| crystal | space group | system | functional | remark | valence band maximum below the vacuum level [eV] | lab value |
|---|---|---|---|---|---|---|
| RbBS2(10-11) slab | R-3c, #167 | t_film = 11.2 Å | HSE06 | - | 5.66 | - |
| ordered In0.5Ga0.5S0.5Te0.5 | R3m, #160 | nanosheet, 3-layer slab | TM | doubtful | 5.96 | - |
| RbAlS2(110) slab | Ama2, #40 | t_film = 7.8 Å | HSE12+SOC | - | 6.22 | - |
| K2CuO2 | - | (110) thin film, ca. 11 Å thick, in the ordered crystal's own setting, outermost Cu sites occupied by Ni | r2SCAN | - | 3.98 | - |
| K2UO4(001) slab | I4/mmm, #139 | t_film = 19.8 Å | r2SCAN | - | 4.17 | - |
| SrO2(010) slab | C2/c, #15 | t_film = 7.6 Å | mBEEF | - | 3.98 | - |
| MgZn2S3(100) slab | Cmc2_1, #36 | t_film = 17.4 Å | TASK | - | 6.87 | - |
| rock salt KBr(001) slab | - | t_film = 13.1 Å | HSE06 | - | 6.81 | KBr (Fm-3m): ionisation energy = 8.37 eV (photoelectric threshold) |
| CaZnTeO5 | C2/c | (110) surface, 10.1 Å film | r2SCAN | - | 6.49 | - |
| CuF3 | - | neutral vacant Cu site in a sheet, 32-atom supercell | HSE06 | - | 11.58 | - |
| ScIn2N3(010) slab | Immm, #71 | t_film = 9.3 Å | SCAN+rVV10 | - | 4.32 | - |
| K2HSBr(010) slab | P2_1/m, #11 | t_film = 9.6 Å | r2SCAN+D4 | - | 5.04 | - |